Simulation summary

DFT (r2SCAN) gives an antimony-on-tellurium substitution (Sb_Te) (next to 4 Pb and 2 Sn) in PbSeSnTe (Pmm2, no. 25) (site fraction 1/8) a theoretical gap between the highest occupied and lowest unoccupied levels of 0.000 eV.
hybrid DFT (HSE06) gives a tin-on-niobium substitution (Sn_Nb) in KLaNaNbO₅ (P4/nmm, no. 129) (site fraction 1/4) a substitution energy E_sub of 7.7 eV.
BEEF-vdW gives a magnesium-on-silver substitution (Mg_Ag) (site 5 of 5) in Ag₄Cu (P4/mmm, no. 123) (dopant: Mg, 12.5%) a DOS within ~0.4 eV of EF of 0.290 states/eV per atom.
HSE03 predicts that a vanadium-on-chromium substitution in AlCrMn (I4mm, no. 107) (site fraction 1/9) has a DOS within ~0.4 eV of EF of 0.460 states/eV per atom.
N12 predicts that a neutral yttrium antisite on the indium site (Y_In) (site 1 of 3) in In₃N₆Sc₂Y (Pmm2, no. 25) (24-atom cell, μi = μi(pure element)) has a defect formation energy of -3.9 eV.
DFT (PBEsol) gives Bi₂O₂S₃Sr₂(010) surface (C2/m, no. 12) (7.9 Å thick film) a specific surface energy of 0.6 J/m^2.
r2SCAN+rVV10 gives a neutral phosphorus vacancy (V_P) (site 3 of 4) in Al₂BInP₄ (Cm, no. 8) (32-atom supercell) (remark: doubtful) a total spin moment per cell of 1 Bohr magnetons.
MACE-MPA-0 (machine-learned potential) predicts that YRu2GeC (Cmcm) has a bulk elastic modulus of 165 GPa.
hybrid DFT (HSE06) predicts that thortveitite-type calcium pyroarsenate(110) surface (11.1 Å thick film) (remark: doubtful: the cells may differ in a second way, such as a distortion that only some of them made, so their differences needn't come from the stated change) has a theoretical bandgap of 5.7 eV.
TM predicts that As₂GaPd₇(100) surface (I4/mmm, no. 139) (7.9 Å thick film) has a work function φ of 4.6 eV.
DFT (r2SCAN) gives half-Heusler lithium magnesium nitride(110) surface (8.8 Å thick film) a specific surface energy of 1.5 J/m^2.
hybrid DFT (HSE06) predicts that a (001) surface slab of AlLa₃Mg (t_film ≈ 11 Å, surface ∥ parent {110}_tet, Lu replacing the outermost La) has a work function φ of 3.5 eV.
DFT (r2SCAN) predicts that CdHg₂Te₅Zn₂(010) surface (R3m, no. 160) (6.7 Å thick film) has a specific surface energy of 0.2 J/m^2.
DFT (r2SCAN) gives Br₂ClGeIRb₂ (Immm, no. 71) a mass density of 3.548 g/cc, a nearest-neighbor distance averaged over all atoms of 2.938 Å, a unit-cell parameter a of 5.228 Å, a cell length b of 5.754 Å, a unit-cell edge length c of 17.60 Å and a mean nearest-neighbor distance dNN(Br) of 2.832 Å.
DFT (r2SCAN) predicts that a neutral Nb-on-Co antisite in NbRhCo4 (F-43m) (24-atom cell) has a DOS within ~0.4 eV of EF of 0.933 states/eV per atom, a degree of spin polarisation around EF of -53.19 %, a total spin moment per cell of 24.85 Bohr magnetons and a largest atomic spin magnetic moment of 1.960 Bohr magnetons.
hybrid DFT (HSE06) predicts that the (010) surface of MgPd3P (P21/m) (3.9 Å film) has a work function φ of 4.5 eV.
DFT (r2SCAN) predicts that Fe₄Ge(110) surface (I4/m, no. 87) (13.1 Å thick film) has a total magnetic moment per atom of 2.0 Bohr magnetons per atom.
r2SCAN+D3(BJ) gives RhS₄Sb₃Se₄ (C2/m, no. 12) a mean nearest-neighbour (NN) distance of sulfur for a coordination number of 3 of 2.536 Å and a mean nearest-neighbour (NN) distance of selenium for a coordination number of 3 of 2.688 Å.
DFT (PBEsol) gives Ba₂Bi₂Ge(010) surface (C2/m, no. 12) (6.9 Å thick film) a CBM depth below vacuum of 2.9 eV.
DFT (PBEsol) predicts that AlCu₃Ni₄(100) surface (I4/mmm, no. 139) (5.4 Å thick film) has a work function φ of 4.9 eV.
hybrid DFT (HSE06) predicts that Ag₄Ge₂Sr(100) surface (Cmmm, no. 65) (6.6 Å thick film) (remark: doubtful: it includes the strain energy of another functional's geometry) has a specific surface energy of 0.9 J/m^2.
DFT (r2SCAN) gives Ag6CuPt7 (Amm2) a mixing energy relative to Ag₃Cu₄ and Ag₃Pt₄ in the I4/mmm structure of -44.30 meV atom⁻¹.
HSE06+D3(BJ) predicts that a cadmium-on-bismuth substitution (Cd_Bi) (site 4 of 4) in Bi₄STe₅ (P1, no. 1) (site fraction 1/12) has a substitution energy E_sub of 0.4 eV.
HISS gives As₃B₅Sb₂(100) surface (C2, no. 5) (15.7 Å thick film) (remark: doubtful: it includes the strain energy of another functional's geometry) a specific surface energy of 2.0 J/m^2.